Computed values

## SrTcO3 [C2/m], (100) surface, 6.1 Å film
HLE17 results
EA: 3.84 eV

## (010) SrScCuTe3 surface [P21/m], 10.5 Å film
HSEsol results
EA: 3.79 eV

## (010) Te surface [P212121], 17.0 Å film
WC results
EA: 4.38 eV
measured: Te (P3121): electron affinity 4.6 eV

## InSiS3 [P-31m], two-dimensional crystal, 3 layers
MS1 results
EA: 4.29 eV

## GaAlS3, neutral S vacancy (V_S) (next to 2 Al and 1 Ga) in a sheet, 20-atom cell
DFT (LDA) results
remark: doubtful
EA: 4.27 eV

## HfZrPtSe6 [Cm], two-dimensional crystal, 1 layer
rVV10 results
EA: 4.80 eV

## ScSCl [Pmmn], two-dimensional crystal, 3 layers
rev-vdW-DF2 results
EA: 4.93 eV

## (100) CaO2 surface [Pna21], 3.5 Å film
PBEsol+D3(BJ) results
EA: 1.96 eV

## (111) Sc2CrH6 surface [Fm-3m], 3.7 Å film
hybrid DFT (HSE06) results
EA: 1.97 eV

## (010) MgSnZn2O4 surface [Cm], 8.4 Å film
hybrid DFT (HSE06) results
EA: 2.64 eV

## (11-20) CaMg5P4 surface [P-3m1], 4.2 Å film
DFT (r2SCAN) results
EA: 2.81 eV

## (0001) YF3 surface [P-3c1], 10.4 Å film
SCAN+rVV10 results
EA: 1.19 eV

## PdGeS3 [Cmc21], two-dimensional crystal, 1 layer
r²SCAN+rVV10 results
EA: 4.78 eV

## (010) CuZnGaSe3 surface [Cm], 5.9 Å film
hybrid DFT (HSE06) results
EA: 3.85 eV

## ZrS2 [R-3m], two-dimensional crystal, 1 layer
MS2 results
EA: 5.23 eV

## (101) U2N2Te surface [I4/mmm], 3.7 Å film
hybrid DFT (HSE06) results
remark: doubtful
EA: 1.78 eV

## (110) Lu2Zr2O7 surface [C2/m], 5.4 Å film
DFT (r2SCAN) results
EA: 2.95 eV

## (100) Cd3SSeTe surface [Imm2], 4.4 Å film
WC results
EA: 3.78 eV

## (010) CaYCuTe3 surface [P21/m], 4.2 Å film
DFT (PBEsol) results
EA: 3.51 eV

## (11-20) AlBAs2 surface [R3m], 3.7 Å film
DFT (LDA) results
EA: 4.55 eV

## (0001) AmCl3 surface [P63/m], 4.1 Å film
LDA+U results
EA: 5.77 eV

## (010) Cd2P3I surface [C2/c], 9.3 Å film
DFT (PBEsol) results
EA: 4.35 eV

## HMnCl3, In substituting for Mn (In_Mn) in a sheet, 1 in 6
DFT (PBEsol) results
remark: not the ground state
EA: 4.83 eV

## (100) CsCdInP2 surface [C2/m], 20.5 Å film
r²SCAN+SOC results
EA: 2.68 eV